First-principles data

Crystal & Space group & Functional & Density of states within about 0.4 eV of the Fermi level [states/eV per atom] \\
\hline
tetragonal In$_{2}$ScAg$_{2}$Pd & I4/mmm & vdW-DF-cx & 0.310 \\